* Cr5Si3 (space group I4/mcm): r²SCAN+rVV10 lattice constant a 9.143 Å, lattice constant c 4.621 Å [experiment: a = 9.188, c = 4.65 Å (T1 tetragonal)]